Computed values

Crystal	Symmetry	Method	Result
La$_{12}$Ni$_{6}$Si	Im$\bar{3}$	r²SCAN	colour CIELAB (L*) 79; colour CIELAB (a*) 0.00; colour CIELAB (b*) 2; colour CIELAB (C*) 3
AgBO$_{4}$Si	I$\bar{4}$	r²SCAN	distance to the next valence band 0.55 eV
Co$_{2}$LaSi$_{2}$Sr	P4mm	r²SCAN	unscreened plasma energy of free electrons 2.03 eV; least unscreened plasma energy over polarisations 1.88 eV; lowest plasmon 13.50 eV; plasmonic quality −ε1/ε2 at 633 nm 0.07; sunlight absorbed by an opaque piece 50 %; daylight through a 10 nm film 37 %
lead zirconium oxide	R$\bar{3}$	HSE	computed least direct gap 4.64 eV; computed band gap with spin-orbit coupling 3.63 eV; computed least direct gap with spin-orbit coupling 3.96 eV